Computed values

formula	symmetry	functional	result
Y6CN2S2	C2/m	r²SCAN	principal component of the electric field gradient at the carbon site -1.33 ×10²¹ V/m²; C quadrupolar asymmetry parameter η_Q 0.33; principal component of the electric field gradient at the nitrogen site -1.28 ×10²¹ V/m²; N quadrupolar asymmetry parameter η_Q 0.17; unsigned quadrupole coupling constant (QCC) of N 0.631 MHz; position of the highest-frequency peak in the nitrogen NQR spectrum 0.499 MHz
potassium sodium cobalt bromide (KNaCoBr4)	P21/m, no. 11	r2SCAN+U+rVV10	principal component of the electric field gradient at the potassium site -0.94 ×10²¹ V/m²; K quadrupolar asymmetry parameter η_Q 0.24; unsigned quadrupole coupling constant (QCC) of K 1.38 MHz; position of the highest-frequency peak in the potassium NQR spectrum 0.694 MHz; principal component of the electric field gradient at the sodium site -0.41 ×10²¹ V/m²; Na quadrupolar asymmetry parameter η_Q 0.97
Y8SiBi3Te4	R-3m, no. 166	r2SCAN+rVV10	principal component of the electric field gradient at the silicon site 0.34 ×10²¹ V/m²; Si quadrupolar asymmetry parameter η_Q 0.00; principal component of the electric field gradient at the bismuth site 3.69 ×10²¹ V/m²; Bi quadrupolar asymmetry parameter η_Q 0.17; unsigned quadrupole coupling constant (QCC) of Bi 37.6 MHz; position of the highest-frequency peak in the bismuth NQR spectrum 6.26 MHz
TmCuAl intermetallic	P-62m, no. 189	r²SCAN	principal component of the electric field gradient at the aluminum site 0.61 ×10²¹ V/m²; Al quadrupolar asymmetry parameter η_Q 0.04; unsigned quadrupole coupling constant (QCC) of Al 2.15 MHz; position of the highest-frequency peak in the aluminum NQR spectrum 0.645 MHz
GaSc6Se3S2	C2/m, no. 12	r²SCAN	principal component of the electric field gradient at the gallium site 3.17 ×10²¹ V/m²; Ga quadrupolar asymmetry parameter η_Q 0.21; unsigned quadrupole coupling constant (QCC) of Ga 13.1 MHz; position of the highest-frequency peak in the gallium NQR spectrum 6.61 MHz; principal component of the electric field gradient at the sulfur site 0.25 ×10²¹ V/m²; S quadrupolar asymmetry parameter η_Q 0.92
Ti8C4O3N	R-3m, no. 166	r²SCAN	principal component of the electric field gradient at the oxygen site -0.40 ×10²¹ V/m²; O quadrupolar asymmetry parameter η_Q 0.90; unsigned quadrupole coupling constant (QCC) of O 0.245 MHz; position of the highest-frequency peak in the oxygen NQR spectrum 0.066 MHz; principal component of the electric field gradient at the nitrogen site -0.36 ×10²¹ V/m²; N quadrupolar asymmetry parameter η_Q 0.00
NaTl3Zn2F8	P-3m1	r²SCAN	principal component of the electric field gradient at the sodium site -0.92 ×10²¹ V/m²; Na quadrupolar asymmetry parameter η_Q 0.00; unsigned quadrupole coupling constant (QCC) of Na 2.30 MHz; position of the highest-frequency peak in the sodium NQR spectrum 1.15 MHz; principal component of the electric field gradient at the zinc site -2.18 ×10²¹ V/m²; Zn quadrupolar asymmetry parameter η_Q 0.00
CoNiSn6 intermetallic	C2/m, no. 12	r²SCAN	principal component of the electric field gradient at the cobalt site 1.93 ×10²¹ V/m²; Co quadrupolar asymmetry parameter η_Q 0.25; unsigned quadrupole coupling constant (QCC) of Co 19.6 MHz; position of the highest-frequency peak in the cobalt NQR spectrum 4.17 MHz; principal component of the electric field gradient at the nickel site 1.38 ×10²¹ V/m²; Ni quadrupolar asymmetry parameter η_Q 0.10
La2B3C2	P2/m, no. 10	r²SCAN	principal component of the electric field gradient at the lanthanum site 15.5 ×10²¹ V/m²; La quadrupolar asymmetry parameter η_Q 0.07; unsigned quadrupole coupling constant (QCC) of La 77.1 MHz; position of the highest-frequency peak in the lanthanum NQR spectrum 16.5 MHz; principal component of the electric field gradient at the carbon site -1.71 ×10²¹ V/m²; C quadrupolar asymmetry parameter η_Q 0.18
Sc2La2Ge2H	I4/mmm, no. 139	r²SCAN	principal component of the electric field gradient at the lanthanum site 3.56 ×10²¹ V/m²; La quadrupolar asymmetry parameter η_Q 0.00; unsigned quadrupole coupling constant (QCC) of La 17.7 MHz; position of the highest-frequency peak in the lanthanum NQR spectrum 3.80 MHz; principal component of the electric field gradient at the scandium site 1.40 ×10²¹ V/m²; Sc quadrupolar asymmetry parameter η_Q 0.05
Ba12Pd5Cu intermetallic	C2/m, no. 12	r2SCAN+rVV10	principal component of the electric field gradient at the copper site -0.38 ×10²¹ V/m²; Cu quadrupolar asymmetry parameter η_Q 0.04; unsigned quadrupole coupling constant (QCC) of Cu 2.00 MHz; position of the highest-frequency peak in the copper NQR spectrum 1.00 MHz
gallium zirconium molybdenum oxide (GaZrMoO6)	P42nm, no. 102	r2SCAN+U	principal component of the electric field gradient at the gallium site 3.03 ×10²¹ V/m²; Ga quadrupolar asymmetry parameter η_Q 0.89; unsigned quadrupole coupling constant (QCC) of Ga 12.5 MHz; position of the highest-frequency peak in the gallium NQR spectrum 7.05 MHz; principal component of the electric field gradient at the zirconium site 8.75 ×10²¹ V/m²; Zr quadrupolar asymmetry parameter η_Q 0.57
La2Ru3Sn5	Ibam	r²SCAN	principal component of the electric field gradient at the lanthanum site 6.03 ×10²¹ V/m²; La quadrupolar asymmetry parameter η_Q 0.44; unsigned quadrupole coupling constant (QCC) of La 30.0 MHz; position of the highest-frequency peak in the lanthanum NQR spectrum 6.31 MHz
FeB4	Pnnm	r²SCAN	principal component of the electric field gradient at the iron site -4.04 ×10²¹ V/m²; Fe quadrupolar asymmetry parameter η_Q 0.35
magnesium manganese fluoride (MgMnF6)	P-31c, no. 163	r2SCAN+U	principal component of the electric field gradient at the magnesium site -0.47 ×10²¹ V/m²; Mg quadrupolar asymmetry parameter η_Q 0.00; unsigned quadrupole coupling constant (QCC) of Mg 2.26 MHz; position of the highest-frequency peak in the magnesium NQR spectrum 0.677 MHz; principal component of the electric field gradient at the manganese site -0.25 ×10²¹ V/m²; Mn quadrupolar asymmetry parameter η_Q 0.00
Na2HfTe2S	C2/m	r2SCAN+rVV10	principal component of the electric field gradient at the sulfur site 0.63 ×10²¹ V/m²; S quadrupolar asymmetry parameter η_Q 0.61; unsigned quadrupole coupling constant (QCC) of S 1.05 MHz; position of the highest-frequency peak in the sulfur NQR spectrum 0.558 MHz